DFT results

cobalt aluminum germanide Co2AlGe2 [P3m1] | DFT-r2SCAN | ρ 7.35 g/cm^3 | cohesive energy Ec 4.37 eV atom⁻¹ | D(EF) 0.30 per eV per atom